{"formula": "Ge-I", "case": "F_{i}–Ga_{Ge} pair, at the measured lattice, charge 0, atom: Ge with 1 F at 1.86 Å and 3 Ge at 2.42 to 2.43 Å, 1.9 Å from the defect", "xc": "PBEsol ΔSCF on r2SCAN geometries", "remark": "such values missed their lab check; one k-point can split like atoms by about 0.3 eV", "ΔBE(Ge 2p) vs. defect-free bulk [eV]": 0.60}